Computed values

amorphous InGaZnO4 of low density (4.75 g/cm³), In atom (neighbours O at 2.07, 2.08, 2.15, 2.18 and 2.36 Å; nearest metal Zn at 3.04 Å; 2.5 Å from the defect) at an O vacancy (charge +1; the missing O was bonded to 2 In and 1 Zn; nearest metals In at 2.0 Å, In at 2.5 Å, Zn at 2.7 Å, Ga at 3.3 Å and In at 3.6 Å) by r²SCAN (remark: not checked against measurements; a learned potential made the glass; this method's Ga and In couplings were 30 to 70% too small in two measured radicals; the isotropic part lacks core polarization; this form is never the stable one in HSE06) → A_iso(¹¹⁵In) 21.2 MHz, principal value of A(¹¹⁵In) with the smallest magnitude 17.4 MHz, ¹¹⁵In A-tensor principal value (middle by absolute value) 18.6 MHz, largest-magnitude principal value of the ¹¹⁵In hyperfine tensor 27.7 MHz